Computed values

1. gaseous YH(NMe2), name: (dimethylamido)hydridoyttrium: ωB97M-V//ωB97X-D3(BJ) (remark: not checked against measurements) adiabatic electron affinity (EA_a) 0.76 eV
2. a single O adatom on Al(100): r2SCAN+rVV10 (remark: not checked against measurements; the adatom is metastable, as it's lower once it enters or rearranges the surface; the adatom is partly embedded, or the surface buckles under it) E_ad, free-atom reference (negative for exothermic adsorption) -6.847 eV
3. amorphous In-Ga-Zn oxide (In:Ga:Zn = 1:3:2), Ga atom (neighbours O at 1.90, 1.95, 1.98 and 2.03 Å; H at 1.69 Å; nearest metal Zn at 2.82 Å; 1.69 Å from the defect) at an O vacancy with one H 3.9 Å away (charge -1; as H on metal; the missing O was bonded to 1 Ga and 3 Zn; the metals nearest to the vacant site are Ga at 1.6 Å, Zn at 1.6 Å, Ga at 2.0 Å, Ga at 3.2 Å and Ga at 3.3 Å): LAK ΔSCF on r2SCAN geometries (remark: not checked against measurements; a learned potential made the glass; it may ionize in a larger cell; metals trap two of the electrons, and in HSE06 such forms are almost never as stable as charge +1; without the cell's charged background, about 0.2 eV higher per unit of positive charge) gallium 2p core-level binding energy minus its mean value in the film without defects 0.03 eV
4. α-quartz SiO2 (space group P3221), Al on Si's site next to Sn on Si's site, charge +1, spin 1, about C1 symmetry, nucleus: Si with 4 O at 1.59 to 1.68 Å, 4.39 Å from the atom with the most spin: r2SCAN on HSE06 geometries (remark: HSE06, which gave the structure, may spread the hole too far; the isotropic part lacks core polarization) ²⁹Si a_iso 13.0 MHz, axial spin-dipolar term b of the ²⁹Si A-tensor (A∥ = a_iso + 2b) -0.23 MHz
5. loss of the hfac ligand from gas-phase GaCl2(hfac) to give GaCl2, hfac: hexafluoroacetylacetonato: r2SCAN-D4//ωB97X-D3(BJ) (remark: not checked against measurements) bond dissociation energy at 0 K 4.32 eV
6. a-InZnO (In:Zn = 5:1), O atom (of a hydroxyl; neighbours Zn at 2.06 Å (which has 4 O), In at 2.21 Å (5 O), In at 2.46 Å (6 O); H at 0.972 Å; 0.97 Å from the defect) at an O vacancy holding two H (charge +2; as one H on metal and a hydroxyl; the missing O was bonded to 3 In; nearest metals In at 2.0 Å, In at 2.1 Å, In at 2.3 Å, Zn at 3.4 Å and In at 3.6 Å): HSE06 on r2SCAN geometries (remark: such values missed their lab check; a learned potential made the glass) ¹⁷O quadrupolar coupling constant C_Q -5.73 MHz, EFG asymmetry parameter η 0.56
7. polar orthorhombic (Pca21) ZrO2 with N on 3.12% of the anion sites and compensating vacancies on 1.56% of the O sites, (001) film at 0% biaxial strain, Zr32O61N2 cell, lowest unconstrained path found for polarization reversal in 32 formula units: r2SCAN+rVV10 volume per cation at the transition state 34.02 Å³, calculated bandgap energy (at the transition state) 3.85 eV
8. periodically repeated stack of (001)-oriented TiO2 and GeO2 layers on a common anatase lattice, 2/1 cation-plane stacking, zero stress, C2/c symmetry: r2SCAN+rVV10 (remark: not checked against measurements) ECN of Ge 6, maximum deviation of germanium from its ideal crystallographic position 0.04 angstrom, maximum deviation of oxygen from its ideal crystallographic position 0.12 angstrom
9. a bilayer of SnSSe (S-Sn-Se from the bottom) on SnSSe (Se-Sn-S from the bottom) in AcB CaB stacking, sites lettered from the bottom, anions in capitals: LDA (remark: not checked against measurements) E_VBM − E_vac (top side) -6.139 eV, conduction band minimum relative to the top vacuum level -5.428 eV
10. near-interface Al_In in an a-Al2O3/a-In3GaZn2O8 stack, 0.1 Å from interface 1 in a-Al2O3, coordinated by 5 O: TASK (remark: one site in one model; involves a charge at which the stack's own anions bond to each other; the same calculation in HSE06 missed its lab check) effective correlation energy U_eff at charge state +1 -0.06 eV
11. gas-phase dissociative ionization e⁻ + SbH(NEtMe)2 → SbH(NEtMe) + NEtMe⁺ (rearranged) + 2 e⁻: r2SCAN-D4//ωB97X-D3(BJ) (remark: not checked against measurements) reaction threshold energy from thermochemistry at 0 K 7.22 eV
12. a 6-atom Zn cluster on Rh(111), lowest form found, unreacted with the surface: GGA-PBEsol (remark: the same calculation in r2SCAN+rVV10 missed its lab check; a larger cell may hold a lower, longer shape) −E_form per atom of the adsorbed cluster, relative to isolated adatoms (positive = stable) 0.18 eV, energy to remove one atom from the cluster as an isolated adatom 0.37 eV, formation energy per atom relative to the bulk metal -0.61 eV, per-atom atomisation energy of the adsorbed cluster into gas-phase atoms, leaving the clean slab 2.19 eV, binding energy relative to separate adsorbed clusters of 4 and 2 atoms (positive if bound) 0.62 eV, binding energy relative to separate adsorbed clusters of 3 and 3 atoms (positive if bound) 0.51 eV